DFT results

Sr₂Zn₃F₁₀ (space group C2/m) / DFT-r2SCAN / electron occupation of the 3d subshell per zinc atom 10 / centre of gravity of the occupied Zn 3d states with respect to the top of the valence band -3.06 eV / electron occupation of the 2p subshell per fluorine atom 5.8 / centre of gravity of the occupied F 2p states with respect to the top of the valence band -2.73 eV
Zr₅Pb₃ (space group P6₃/mcm) / DFT-r2SCAN / electron occupation of the 4d subshell per zirconium atom 3.1 / centroid of the occupied Zr 4d PDOS (E_F = 0) -1.67 eV / electron occupation of the 6s subshell per lead atom 1.4 / centroid of the occupied Pb 6s PDOS (E_F = 0) -9.43 eV / electron occupation of the 6p subshell per lead atom 3.0 / centroid of the occupied Pb 6p PDOS (E_F = 0) -2.79 eV
MnPd₅Sb (space group P4/mmm) / DFT-r2SCAN / electron occupation of the 3d subshell per manganese atom 5.4 / centroid of the occupied Mn 3d PDOS (E_F = 0) -2.91 eV / electron occupation of the 4d subshell per palladium atom 9.4 / centroid of the occupied Pd 4d PDOS (E_F = 0) -2.81 eV / electron occupation of the 5s subshell per antimony atom 1.5 / centroid of the occupied Sb 5s PDOS (E_F = 0) -10.20 eV
BaAu2GaSn (space group P4/nmm) / DFT-r2SCAN / electron occupation of the 4p subshell per gallium atom 2.5 / centroid of the occupied Ga 4p PDOS (E_F = 0) -3.01 eV / electron occupation of the 5s subshell per tin atom 1.7 / centroid of the occupied Sn 5s PDOS (E_F = 0) -7.15 eV / electron occupation of the 5p subshell per tin atom 3.0 / centroid of the occupied Sn 5p PDOS (E_F = 0) -2.90 eV
BaGaN (space group Cm) / DFT-r2SCAN / electron occupation of the 5p subshell per barium atom 6.0 / centroid of the occupied Ba 5p PDOS (E_F = 0) -13.92 eV / electron occupation of the 4s subshell per gallium atom 1.1 / centroid of the occupied Ga 4s PDOS (E_F = 0) -6.37 eV / electron occupation of the 4p subshell per gallium atom 2.5 / centroid of the occupied Ga 4p PDOS (E_F = 0) -1.97 eV
La₃Pt₄ (space group R3̄) / DFT-r2SCAN / electron occupation of the 5d subshell per lanthanum atom 2.0 / centroid of the occupied La 5d PDOS (E_F = 0) -3.15 eV / electron occupation of the 4f subshell per lanthanum atom 0.2 / centroid of the occupied La 4f PDOS (E_F = 0) -2.62 eV / electron occupation of the 5d subshell per platinum atom 9.0 / centroid of the occupied Pt 5d PDOS (E_F = 0) -3.18 eV
BaMn₂O(PO₄)₂ (space group C2) / r2SCAN+U / electron occupation of the 5p subshell per barium atom 6.0 / centre of gravity of the occupied Ba 5p states with respect to the top of the valence band -10.92 eV / electron occupation of the 3d subshell per manganese atom 4.9 / centre of gravity of the occupied Mn 3d states with respect to the top of the valence band -3.43 eV / electron occupation of the 3p subshell per phosphorus atom 1.0 / centre of gravity of the occupied P 3p states with respect to the top of the valence band -5.74 eV
C₁₆H₂₈N₂O₅S (space group P1) / r2SCAN+rVV10 / electron occupation of the 2p subshell per carbon atom 2.8 / centre of gravity of the occupied C 2p states with respect to the top of the valence band -4.93 eV / electron occupation of the 1s subshell per hydrogen atom 0.7 / centre of gravity of the occupied H 1s states with respect to the top of the valence band -4.93 eV / electron occupation of the 2p subshell per oxygen atom 4.6 / centre of gravity of the occupied O 2p states with respect to the top of the valence band -3.44 eV